Computed values

Formula; Symmetry; Theory; Result
In2CrSnBr6; P-1; r²SCAN+U+rVV10; "E_above_hull 52 meV/atom; ρ 4.68 g/cc; formation energy per atom including spin-orbit coupling -0.781 eV/atom"
Cs2Na2CeS4; C2/m; r²SCAN with spin–orbit coupling; "spin-splitting energy ΔE (VB) 0.00 meV; valence-band spin-splitting constant 0.00 eV Å; spin-splitting energy ΔE (CB) 0.00 meV; CB spin-splitting coefficient α 0.00 eV Å"
BaMgAl; Pnma; DFT (r2SCAN); "Ba-5d N(EF) per eV per Ba atom 1.02; Al-3p N(EF) per eV per Al atom 1.68"
Cs2AgGaCl6; Fm-3m; r²SCAN with spin–orbit coupling; "spin-splitting energy ΔE (VB) 0.00 meV; valence-band spin-splitting constant 0.00 eV Å; spin-splitting energy ΔE (CB) 0.00 meV; CB spin-splitting coefficient α 0.00 eV Å"
K2HgMnCl6; P-1; hybrid DFT (HSE06); calculated band gap 2.37 eV
C4H4CdN4O6; P21/c; r²SCAN+rVV10; "11 component of the elastic stiffness tensor in Voigt notation 36.2 GPa; 12 component of the elastic stiffness tensor in Voigt notation 16.5 GPa; 13 component of the elastic stiffness tensor in Voigt notation 24.1 GPa; 22 component of the elastic stiffness tensor in Voigt notation 28.4 GPa; 23 component of the elastic stiffness tensor in Voigt notation 18.7 GPa; 33 component of the elastic stiffness tensor in Voigt notation 45.0 GPa"
Sc5Co4Ir; P4/mmm; DFT (r2SCAN); formation enthalpy -0.47 eV/atom
LaPdAlN; P4/nmm; DFT (r2SCAN); "number of 3p electrons per aluminum atom in filled states 1.7; normalized first moment of the occupied Al 3p projected density of states about EF -3.22 eV; number of 2p electrons per nitrogen atom in filled states 4.1; normalized first moment of the occupied N 2p projected density of states about EF -3.32 eV"
Ba2H2O; Ibam; r²SCAN+rVV10 shifted to the HSE06 gap; "refractive index in the long-wavelength limit 1.82; electronic contribution to the dielectric constant 3.32; optical constant n at 589 nm 1.88; birefringence Δn at long wavelengths 0.055; refractive-index anisotropy at 589 nm 0.068; reciprocal dispersive power 20"
AlSbI6; C2/m; hybrid DFT (HSE06); "calculated smallest direct gap 2.68 eV; bandgap calculated with spin–orbit coupling (SOC) 2.46 eV; calculated lowest direct bandgap including spin-orbit interaction 2.51 eV"
Ir3Se8; R-3; DFT (r2SCAN); "absorption cross section per unit volume of a small sphere in water from 400 to 700 nm 6.7 μm²/μm³; absorption cross section per unit volume of a small sphere in water from 700 to 1350 nm 2.7 μm²/μm³"
Ag3In; I4/mmm; DFT (r2SCAN); "average Bader volume of Ag 18.3 Å^3; average Bader volume of In 18.4 Å^3"
La2Ir3Al5; Ibam; DFT (r2SCAN); electronic DOS at the Fermi energy 0.50 per eV per atom
Rb2NbCl4F2; C2/m; r²SCAN+rVV10; "conduction-band effective mass along b 8.7 m_0; electron effective mass along [100] 12 m_0"
Ag3Bi3TiSe8; R-3m; r²SCAN shifted to the HSE06 gap with spin–orbit coupling; "refractive index in the long-wavelength limit 4.59; electronic contribution to the dielectric constant 21.0; optical constant n at 589 nm 4.94; birefringence Δn at long wavelengths 0.960; refractive-index anisotropy at 589 nm 0.219; direct absorption onset at α = 1 μm⁻¹ 0.86 eV"
LiZrPdAl; F-43m; DFT (r2SCAN); "electron DOS mass mde 2.8 m_0; electron effective density of states (Nc) at 300 K 1.2e+20 per cm³; splitting between the lowest and second-lowest conduction bands 0.79 eV; mh* 0.88 m_0; hole density-of-states effective mass 4.7 m_0; effective density of states for holes at T = 300 K 2.6e+20 per cm³"
AuGe2Se2; C2/m; r²SCAN+rVV10; "reflectance at a wavelength of 450 nm 41 %; reflectance at a wavelength of 550 nm 41 %; reflectance at a wavelength of 633 nm 45 %; reflectance at a wavelength of 650 nm 45 %"
BaCaGa; P4/nmm; DFT (r2SCAN); "number of 5p electrons per barium atom in filled states 6.0; normalized first moment of the occupied Ba 5p projected density of states about EF -14.21 eV; number of 4s electrons per gallium atom in filled states 1.7; normalized first moment of the occupied Ga 4s projected density of states about EF -5.51 eV; number of 4p electrons per gallium atom in filled states 3.4; normalized first moment of the occupied Ga 4p projected density of states about EF -0.81 eV"
CaAgAl2; R-3m; DFT (r2SCAN); "width of the hyperbolic frequency range 0.00 eV; mean imaginary part of the interband dielectric function from 800 to 2500 nm 40"
(NH4)2Fe(C2O4)Cl3·2H2O; P21/m; hybrid DFT (HSE06); calculated smallest direct gap 3.53 eV
Sr3Pd4Sb4; Immm; r²SCAN+rVV10; cell volume per atom 25.2 Å³/atom
Tl2BaThSe4; P2/m; r²SCAN+rVV10; "number of 5f electrons per thorium atom in filled states 0.6; DOS-weighted average of E − E_VBM over occupied Th 5f states -1.66 eV; number of 4p electrons per selenium atom in filled states 4.7; DOS-weighted average of E − E_VBM over occupied Se 4p states -2.15 eV"
RbScGeTe3; P21/m; r²SCAN+rVV10; "Vzz at the Rb nucleus -2.69 ×10²¹ V/m²; asymmetry parameter η of the Rb EFG tensor 0.17; size of the Rb NMR quadrupolar coupling CQ 8.67 MHz; position of the highest-frequency peak in the rubidium NQR spectrum 4.36 MHz; Vzz at the Sc nucleus -0.72 ×10²¹ V/m²; asymmetry parameter η of the Sc EFG tensor 0.67"
U2Rh2In; P4/mbm; DFT (r2SCAN); "unscreened plasma frequency 1.71 eV; Fermi-surface rms average of vF 1.62 ×10⁵ m/s; figure of merit ρ0λ 30.8 ×10⁻¹⁶ Ω m²; smallest intraband plasma frequency 1.62 eV; maximum plasma frequency 1.88 eV; best-axis ρλ 24.7 ×10⁻¹⁶ Ω m²"
ScMn6Ga6; Imm2; DFT (r2SCAN); magnetic moment 0.00 μ_B/atom
Ba2GeSe; Cmcm; r²SCAN+rVV10; "Vzz at the Ge nucleus -15.4 ×10²¹ V/m²; asymmetry parameter η of the Ge EFG tensor 0.59; size of the Ge NMR quadrupolar coupling CQ 72.9 MHz; position of the highest-frequency peak in the germanium NQR spectrum 11.8 MHz; Vzz at the Se nucleus 2.11 ×10²¹ V/m²; asymmetry parameter η of the Se EFG tensor 0.18"
KTcBrCl6; C2; r²SCAN+rVV10; "nearest-neighbour bond length d(Tc–Cl) 2.30 Å; nearest-neighbour bond length d(Br–Cl) 2.39 Å; nearest-neighbour bond length d(K–Cl) 2.99 Å"
Li3Lu(BO3)2; P21/c; DFT (r2SCAN); r2SCAN Eg w/o SOC 5.35 eV
Cs2AlP3O10; P21/c; DFT (r2SCAN); "Pugh's ductility index (B/G) 1.74; longitudinal sound velocity 3.97 km/s; transverse speed of sound 2.26 km/s; mean sound velocity vm 2.52 km/s; ΘD 295 K; minimum phonon thermal conductivity 0.73 W/(m K)"
Pt2NbGe; Pmma; DFT (r2SCAN); "width of the hyperbolic frequency range 0.00 eV; mean imaginary part of the interband dielectric function from 800 to 2500 nm 43"
Hg3(PO4)Cl; P213; DFT (r2SCAN); "number of 3p electrons per chlorine atom in filled states 5.7; DOS-weighted average of E − E_VBM over occupied Cl 3p states -1.46 eV"
In2WO4; P-3m1; r²SCAN+U; "electron DOS mass mde 4.8 m_0; electron effective density of states (Nc) at 300 K 2.6e+20 per cm³; splitting between the lowest and second-lowest conduction bands 0.32 eV; mh* 0.95 m_0; hole density-of-states effective mass 0.92 m_0; effective density of states for holes at T = 300 K 2.2e+19 per cm³"